amorphous Ge–Si–Se–S (41 at.% Ge, 25 at.% Si, 29 at.% Se and 5 at.% S)
functional: r²SCAN with HSE06's shift
remark: a learned potential made the glass
refractive index at a wavelength of 1550 nm: 3.536

amorphous Ge38Sb8Te54
functional: r²SCAN with HSE06's shift
remark: a learned potential made the glass
refractive index at a wavelength of 1550 nm: 4.936

amorphous In–Ge–Te (12 at.% In, 8 at.% Ge and 80 at.% Te)
functional: r²SCAN with HSE06's shift
remark: a learned potential made the glass
refractive index at a wavelength of 1550 nm: 4.601

amorphous Ga7Te78Se15
functional: r²SCAN with HSE06's shift
remark: a learned potential made the glass
refractive index at a wavelength of 1550 nm: 4.359

amorphous Sb–Se (57 at.% Sb and 43 at.% Se)
functional: r²SCAN with HSE06's shift
remark: a learned potential made the glass
refractive index at a wavelength of 1550 nm: 4.447

amorphous Ge–As–Te–Se (28 at.% Ge, 41 at.% As, 24 at.% Te and 7 at.% Se)
functional: r²SCAN with HSE06's shift
remark: a learned potential made the glass
refractive index at a wavelength of 1550 nm: 4.388

amorphous Sn–Ge–Se (6 at.% Sn, 28 at.% Ge and 66 at.% Se)
functional: r²SCAN with HSE06's shift
remark: a learned potential made the glass
refractive index at a wavelength of 1550 nm: 2.562

amorphous Ge36Sb32Te32
functional: r²SCAN with HSE06's shift
remark: a learned potential made the glass
refractive index at a wavelength of 1550 nm: 5.199

amorphous As–Te–Se (50 at.% As, 13 at.% Te and 37 at.% Se)
functional: r²SCAN with HSE06's shift
remark: a learned potential made the glass
refractive index at a wavelength of 1550 nm: 3.312

amorphous Ge–Se–S (26 at.% Ge, 10 at.% Se and 64 at.% S)
functional: r²SCAN with HSE06's shift
remark: a learned potential made the glass
refractive index at a wavelength of 1550 nm: 2.068

amorphous As–Te (16 at.% As and 84 at.% Te)
functional: r²SCAN with HSE06's shift
remark: a learned potential made the glass
refractive index at a wavelength of 1550 nm: 4.672

amorphous Ge25Te75
functional: r²SCAN with HSE06's shift
remark: a learned potential made the glass
refractive index at a wavelength of 1550 nm: 4.587